Simulation summary

[harmonic transition-state theory on optB88-vdW//rev-vdW-DF2] (CH3)2NNH2* → N(CH3)2* + NH2* on NH-precovered Ir(111) (7.8 NH/nm²), slab cell with a surface area of 1.03 nm² (remark: the same calculation in rev-vdW-DF2 missed its lab check on clean surfaces' barriers; the layer has a lower arrangement that the search missed; may be too fast, as any rise to the separated fragments isn't counted): log10 of the forward rate coefficient in s⁻¹ at 200 °C = 2.8, log10 of the forward rate coefficient in s⁻¹ at 300 °C = 4.2, log10 of the forward rate coefficient in s⁻¹ at 400 °C = 5.2
[harmonic transition-state theory on r2SCAN+rVV10//rev-vdW-DF2] dissociation of adsorbed CH3CH(CH3)OH into adsorbed CH3C(CH3)OH and H on CH2CHCH2-precovered Mo(110) (2.7 CH2CHCH2 per nm²), slab cell with a surface area of 1.12 nm² (remark: the same calculation in rev-vdW-DF2 missed its lab check on clean surfaces' barriers; may be too fast, as any rise to the separated fragments isn't counted): log10 of the forward rate coefficient in s⁻¹ at 200 °C = 1.8, log10 of the forward rate coefficient in s⁻¹ at 300 °C = 3.7, log10 of the forward rate coefficient in s⁻¹ at 400 °C = 5.1, log10(reaction probability per collision from the gas) at 300 °C, site blocking by the layer ignored = -6.3
[harmonic transition-state theory on r2SCAN+rVV10//rev-vdW-DF2] elementary step cyclo[CH(CH2CH3)CH2CH2CH2CH2]* → cyclo[C(CH2CH3)CH2CH2CH2CH2]* + H* on the Al/Ru-terminated RuAl(110) surface (remark: the same calculation in rev-vdW-DF2 missed its lab check on barriers; the slab's lower magnetic state isn't used): log10 of the forward rate coefficient in s⁻¹ at 200 °C = 3.6, log10 of the forward rate coefficient in s⁻¹ at 300 °C = 5.2, log10 of the forward rate coefficient in s⁻¹ at 400 °C = 6.3, base-10 logarithm of the per-site reverse rate constant in s⁻¹ at 300 °C and unit coverages = 5.1, log10 of the reactive sticking probability at 300 °C = -2.2
[harmonic transition-state theory on rev-vdW-DF2] the reaction Al(CH2CHCH2)(N(CH3)2)* → Al(N(CH3)2)* + CH2CHCH2* on Al-terminated Ni2Al3(10-11) (remark: this method missed its lab check on barriers; the barrier may be too low, as DFT didn't follow the whole path): log10 of the forward rate coefficient in s⁻¹ at 200 °C = 2.5, log10 of the forward rate coefficient in s⁻¹ at 300 °C = 4.4, log10 of the forward rate coefficient in s⁻¹ at 400 °C = 5.8, base-10 logarithm of the per-site reverse rate constant in s⁻¹ at 300 °C and unit coverages = 5.1
[harmonic transition-state theory on optB88-vdW//rev-vdW-DF2] reaction Ru(acac)2(CO)2* + O* → Ru(acac)2(CO)* + CO2* on Ru(10-11), acac: acetylacetonate (remark: the same calculation in rev-vdW-DF2 missed its lab check on barriers; the barrier may be far too high, as the path may not begin at the reactant's lowest pose; only an estimate, as no saddle converged): lg(k_f/s⁻¹) at 200 °C, site-normalised, unit coverages = -5.4, lg(k_f/s⁻¹) at 300 °C, site-normalised, unit coverages = -2.0, lg(k_f/s⁻¹) at 400 °C, site-normalised, unit coverages = 0.4, base-10 logarithm of the per-site reverse rate constant in s⁻¹ at 300 °C and unit coverages = 1.8
[harmonic transition-state theory on optB88-vdW//rev-vdW-DF2] the reaction Rh(CO)2* → Rh(CO)* + CO* on Rh(111) (remark: the same calculation in rev-vdW-DF2 missed its lab check on barriers; a ligand is bound by another atom than usual): log10 of the forward rate coefficient in s⁻¹ at 200 °C = 10.6, log10 of the forward rate coefficient in s⁻¹ at 300 °C = 11.0, log10 of the forward rate coefficient in s⁻¹ at 400 °C = 11.4
[harmonic transition-state theory on r2SCAN+rVV10//rev-vdW-DF2] the reaction HfH(cyclo[CCHCHCHCH])CpCl* → Hf(cyclo[CCHCHCHCH])CpCl* + H* on Hf/N-terminated HfN(100) (remark: the same calculation in rev-vdW-DF2 missed its lab check on barriers): log10 of the forward rate coefficient in s⁻¹ at 200 °C = 5.1, log10 of the forward rate coefficient in s⁻¹ at 300 °C = 6.5, log10 of the forward rate coefficient in s⁻¹ at 400 °C = 7.6, base-10 logarithm of the per-site reverse rate constant in s⁻¹ at 300 °C and unit coverages = 9.3
[harmonic transition-state theory on r2SCAN+rVV10//rev-vdW-DF2] *Al(CH3)F → *Al(CH3) + *F on NiAl(100) (Al-terminated) (remark: the same calculation in rev-vdW-DF2 missed its lab check on barriers): log10 of the forward rate coefficient in s⁻¹ at 200 °C = 7.6, log10 of the forward rate coefficient in s⁻¹ at 300 °C = 8.5, log10 of the forward rate coefficient in s⁻¹ at 400 °C = 9.2, base-10 logarithm of the per-site reverse rate constant in s⁻¹ at 300 °C and unit coverages = 4.9
[harmonic transition-state theory on r2SCAN+rVV10//rev-vdW-DF2] Al(CH3CH(CH2)CH3)2* + ZrBr4* → Al(CH3CH(CH2)CH3)2Br* + ZrBr3* on Al-terminated D0_23 ZrAl3(110) (remark: the same calculation in rev-vdW-DF2 missed its lab check on barriers; further bonds break past the saddle): lg(k_f/s⁻¹) at 200 °C, site-normalised, unit coverages = 4.5, lg(k_f/s⁻¹) at 300 °C, site-normalised, unit coverages = 6.0, lg(k_f/s⁻¹) at 400 °C, site-normalised, unit coverages = 7.1, base-10 logarithm of the per-site reverse rate constant in s⁻¹ at 300 °C and unit coverages = 10.5
[harmonic transition-state theory on r2SCAN+rVV10//rev-vdW-DF2] reaction MoHCp2* → MoCp2* + H* on Si-terminated Mo5Si3(110) (remark: the same calculation in rev-vdW-DF2 missed its lab check on barriers): log10 of the forward rate coefficient in s⁻¹ at 200 °C = 7.0, log10 of the forward rate coefficient in s⁻¹ at 300 °C = 8.1, log10 of the forward rate coefficient in s⁻¹ at 400 °C = 8.9, base-10 logarithm of the per-site reverse rate constant in s⁻¹ at 300 °C and unit coverages = 2.9